{"compound": "Mn₄LuSrO₇", "space_group": "Cc, #9", "method": "PBE+U", "heat of formation [eV/atom]": -2.5}
{"compound": "delta′-niobium(III) nitride", "space_group": "P6₃/mmc, #194", "system": "+1% [0001] uniaxial strain", "method": "MACE-MPA-0 (machine-learned potential)", "strain energy [meV/atom]": 1.459, "tension-positive uniaxial stress [GPa]": 4.323}